DFT results

Ni₆SbN₂ (P-31m) by r2SCAN+rVV10 => theoretical electronic band gap 0.00 eV
AlNi₂Sc (P6₃/mmc) by DFT-r2SCAN => density 5.47 g cm⁻³, ΔE vs. competing phases 40 meV atom⁻¹, energy of cohesion 4.81 eV atom⁻¹, DOS at EF 0.80 per eV per atom
AlGd₂Ge₂H (P4/mbm) by DFT-r2SCAN => net magnetization 0.00 μB per atom
CrNiF₆ (I4/m) by DFT-HSE06 => enthalpy of formation -2.55 eV atom⁻¹
VCuCs₂S₄ (Fddd), compare: mixture by PBE against the same mixture => PBE energy relative to the mixture of competing phases -27 meV atom⁻¹
NaAcSe2 (P63mc) by an optimally tuned hybrid (PBE-based, with a spin-orbit correction) => theoretical energy difference ΔEg between the smallest direct and fundamental band gaps using the optimally tuned (OT) hybrid 0.24 eV
hexagonal potassium hexafluoromanganate(IV) by r2SCAN+U => enthalpy of formation -2.94 eV atom⁻¹
IrAuF₈ (P2₁) by DFT-PBE => enthalpy of formation -1.31 eV atom⁻¹
WLiNaO₄ (Imma) by DFT-PBE => theoretical minimum direct band gap 4.87 eV
CuS2 (P21) by DFT-PBE => theoretical electronic band gap 0.00 eV [experimental value: CuS2 (pyrite, Pa-3): band gap 0 eV (a metal, no gap)]
CrCu₃F₁₂ (R-3c) by r2SCAN+U => maximum magnetic moment on an individual atom 2.12 μB, μ0M 0.00 T, energy advantage of parallel spin alignment over the best alternative arrangement -172 meV per magnetic atom
Sn₄RuMo (P4/nbm) by DFT-r2SCAN => V/N 20.2 A^3/atom
SrCaFe2O6 (Fm-3m) by r2SCAN+U => net magnetization 0.80 μB per atom
BiScGd (I4/mmm) by DFT-r2SCAN => enthalpy of formation -0.78 eV atom⁻¹
Rh₂MnCoO₆ (R3) by r2SCAN+U => shear elastic modulus 83 GPa, E-modulus 218 GPa
FeNaK₃Cl₆ (P2₁/m) by r2SCAN+U+rVV10 => theoretical electronic band gap 3.18 eV